HSE06 hybrid DFT run on CsScSe2 (R-3m) finished: calculated min. direct gap = 2.97 eV, bandgap calculated with spin–orbit coupling (SOC) = 2.07 eV, D_calc = 4.77 g cm⁻³, decomposition energy (negative if stable) = -2 meV atom⁻¹
r2SCAN meta-GGA run on Cs3Bi2(PO4)3 (C2/c) finished: E_f = -2.2 eV per atom
r²SCAN+rVV10 run on Ac2Th (I4/mmm) finished: bulk elastic modulus = 32 GPa
r2SCAN meta-GGA run on MgZn2AlN3 (R3m) finished: calculated band gap = 0.9 eV